PBEsol on r2SCAN+rVV10 geometries run on (001)-oriented polar orthorhombic Hf0.5Zr0.5O2 (space group Pca2_1) between short-circuited titanium-terminated TiN(111) electrodes, 8 cation planes thick, ordered alloy, rock-salt TiN strained to fit the film, abrupt single-domain model, polarization counted from cubic fluorite, with Nb in place of all the outermost cations and 1/2 O added for each outermost cation at its top interface (remark: not checked against measurements; such voltages were far off in lab checks, mostly with the wrong sign) finished: built-in voltage (top electron barrier minus bottom, at zero displacement field) = 0.84 V
RPBE on r2SCAN+rVV10 geometries run on a shorted capacitor of polar (Pca21) Hf0.5Zr0.5O2 (001) between W(110) electrodes, 8 cation planes thick, ordered alloy, bcc W strained to fit the film, abrupt single-domain model, polarization counted from cubic fluorite, with Mo in place of all the outermost cations and 1 O added for each outermost cation at its top interface (remark: not checked against measurements; sensitive to spin; such voltages were far off in lab checks, mostly with the wrong sign) finished: built-in voltage (top electron barrier minus bottom, at zero displacement field) = 0.36 V
r2SCAN+rVV10 run on (001)-oriented polar orthorhombic HfO2 (space group Pca2_1) between short-circuited titanium-terminated TiN(111) electrodes, 8 cation planes thick, rock-salt TiN strained to fit the film, abrupt single-domain model, polarization counted from cubic fluorite, with 1/2 O removed and 1/2 N added for each outermost cation at its top interface (remark: not checked against measurements; a band edge is near the Fermi level in r2SCAN+rVV10, so carriers may spill into the film; electrons in the film probably pin an interface's barrier; such voltages were far off in lab checks, mostly with the wrong sign) finished: built-in voltage (top electron barrier minus bottom, at zero displacement field) = -0.29 V
LDA on r2SCAN+rVV10 geometries run on shorted metal-ferroelectric-metal structure of Pca2_1 HfO2(001) with Mo(110) as top and bottom electrodes, 8 cation planes thick, bcc Mo strained to fit the film, abrupt single-domain model, polarization counted from cubic fluorite, with 1/2 N added for each outermost cation at its top interface (remark: not checked against measurements; such voltages were far off in lab checks, mostly with the wrong sign) finished: built-in voltage (top electron barrier minus bottom, at zero displacement field) = -0.20 V
TASK on r2SCAN+rVV10 geometries run on (001)-oriented polar orthorhombic Hf0.5Zr0.5O2 (space group Pca2_1) between short-circuited oxygen-terminated RuO2(100) electrodes, 8 cation planes thick, ordered alloy, rutile RuO2 strained to fit the film, abrupt single-domain model, polarization counted from cubic fluorite, with 1/2 H added for each outermost cation at its top interface (remark: not checked against measurements; an electrode reconstructed; sensitive to spin; such voltages were far off in lab checks, mostly with the wrong sign) finished: built-in voltage (top electron barrier minus bottom, at zero displacement field) = -0.21 V